Formula & System & Theory & Remark & Result \\
\hline
amorphous InGaZnO$_4$ with 6.9 OH groups per square nanometer & reaction O-H* + AlMe3 → O-AlMe2* + CH4 (first ligand exchange), 1.16 nm² supercell & r2SCAN+rVV10 & not checked against measurements; one patch of a glass that a learned potential made & reactant adsorption energy (negative if bound) -1.86 eV; reaction energy after desorption of the gaseous product, relative to the separated reactants -3.04 eV; reaction energy ΔE, separated reactants → separated products, at the most favorable site found -3.15 eV; reaction energy from separated reactants to adsorbed products, before desorption -3.33 eV; desorption energy of the gaseous product 0.29 eV \\
hydroxylated (0001) surface of α-Al$_2$O$_3$ with a bridging OH density of 15.3 nm⁻² & reaction O-H* + SiPh(OMe)3 → O-SiPh(OMe)2* + MeOH (first ligand exchange), 1.37 nm² supercell & HSE06-D3(BJ)//r2SCAN+rVV10 & not checked against measurements & reactant adsorption energy (negative if bound) -1.26 eV; reaction energy after desorption of the gaseous product, relative to the separated reactants -0.76 eV; reaction energy ΔE, separated reactants → separated products, at the most favorable site found -0.95 eV; reaction energy from separated reactants to adsorbed products, before desorption -1.53 eV; desorption energy of the gaseous product 0.78 eV \\
(100) silicon with a 2×1 dimer reconstruction and every dimer atom singly F-terminated & etch step (*Ge)(*Si)SiF2 + HF(g) → (*Ge)SiF3 + *SiH (HF breaking the Si-Si back bond; once the site has reacted with 1 F2; Ge in place of one of the site's Si neighbours), cell area 1.18 nm² & r2SCAN+rVV10 & not checked against measurements & E$_{ads}$ of the reactant (negative if bound) -0.38 eV; energy change on forming the product from the separated reactants -1.30 eV \\
(0001)-oriented beta-Si$_3$N$_4$ with surface concentrations of 6.0 NH$_2$/nm2 and 6.0 NH/nm2 & reaction N-H* + SiH3(NiPr2) → N-SiH2(NiPr2)* + H2 (first ligand exchange), cell area 1.50 nm² & HSE06-D3(BJ)//r2SCAN+rVV10 & not checked against measurements & E$_{ads}$ before reaction (negative = bound) -0.61 eV; ΔE from infinitely separated reactants to infinitely separated products -1.00 eV; ΔE$_{rxn}$ (separated reactants → separated products, best site found) -1.05 eV; reaction energy from isolated reactants to adsorbed products (before desorption) -1.09 eV; desorption energy of the gas-phase product 0.09 eV \\
α-cristobalite SiO2(101) with 2.4 OSiMe3 and 2.4 OH per nm² & etch step (*O)Si(CH3)3 + HCl(g) → (*O)SiCl(CH3)2 + CH4(g) (HCl replacing CH3), 1.63 nm² cell & rev-vdW-DF2//r2SCAN+rVV10 & not checked against measurements & reactant adsorption energy before reaction (negative means binding) -0.46 eV; ΔE$_r$ from isolated reactants to desorbed products -1.20 eV; reaction energy from the separated reactants to the adsorbed products, before desorption -1.33 eV; product desorption energy 0.13 eV \\
4H-SiC(000$\bar{1}$) with H on all other sites & reaction BH3(g) → BH2* + H* (dissociative adsorption) at two neighbouring top atoms (bare C and bare C), 0.98 nm² supercell & r2SCAN+rVV10 & not checked against measurements & reactant adsorption energy (negative if bound) -1.38 eV; E(product) − E(separated reactants) -4.57 eV \\
clean ($\bar{1}$11) facet of monoclinic HfO$_2$ & reaction MoCl5 → MoCl4* + Cl* (dissociative adsorption), 1.31 nm² supercell & HSE06-D3(BJ)//r2SCAN+rVV10 & not checked against measurements & reactant adsorption energy (negative if bound) -3.81 eV; E(product) − E(separated reactants) -4.12 eV \\
GaN(10$\bar{1}$0) clean surface & reaction AlCl3(g) → AlCl2* + Cl* (dissociative adsorption; AlCl2 goes to the N atom and Cl to the Ga atom) at two top atoms that surface each other across a trough (bare Ga and bare N), 1.32 nm² supercell & RPBE//r2SCAN+rVV10 & not checked against measurements & reactant adsorption energy (negative if bound) -2.00 eV; E(product) − E(separated reactants) -1.90 eV \\
clean Ge(001)-(2×1) surface & reaction BCl3(g) → BCl2* + Cl* (dissociative adsorption; the two halves go to neighbouring atoms of two dimers in one row) at whichever two nearby dimer atoms give the lowest path (bare Ge and bare Ge), 2.56 nm² supercell & rev-vdW-DF2//r2SCAN+rVV10 & not checked against measurements & reactant adsorption energy (negative if bound) -0.81 eV; E(product) − E(separated reactants) -1.01 eV \\
(100)-(2×1) Si$_{0.5}$Ge$_{0.5}$ with one H on each dimer atom & etch step (*Si)2(*SiH)GeH + H2O2(g) → (*Si)(*SiH)GeH(OH) + *Si(OH) (H2O2 breaking the Ge-Si back bond), bonded neighbors of one Ge in the initial state: H (1.54 Å), Si (2.40 Å), Si (2.41 Å), Si (2.44 Å), lateral cell area 1.22 nm² & RPBE//r2SCAN+rVV10 & not checked against measurements; one random arrangement of the alloy & reactant adsorption energy before reaction (negative means binding) 0.13 eV; energy of the product relative to the separated reactants -2.69 eV \\
HfF$_4$ surface with (100) orientation & ligand transfer F* + Al(CH3)3 → CH3* + AlF(CH3)2, which hands CH3 to a top Hf atom (originally bonded to 6 F), 1.52 nm² supercell & r2SCAN+rVV10 & not checked against measurements & reactant adsorption energy before reaction (negative means binding) -1.51 eV; ΔE$_r$ from isolated reactants to desorbed products 0.18 eV; reaction energy from the separated reactants to the adsorbed products, before desorption -1.78 eV; product desorption energy 1.96 eV \\
hydroxylated β-Ga$_2$O$_3$(010) with 5.8 terminal and 5.8 bridging OH/nm² & reaction O-GaEt2* + H2O → O-GaEt(OH)* + C2H6 (co-reactant's ligand exchange; following O-H* + GaEt3 → O-GaEt2* + C2H6; the grafted Ga is bonded to one O and one OH of the surface), 1.37 nm² supercell & r2SCAN+rVV10 & not checked against measurements & reactant adsorption energy (negative if bound) -0.93 eV; reaction energy after desorption of the gaseous product, relative to the separated reactants -1.19 eV; reaction energy ΔE, separated reactants → separated products, at the most favorable site found -1.78 eV; reaction energy from separated reactants to adsorbed products, before desorption -1.38 eV; desorption energy of the gaseous product 0.19 eV \\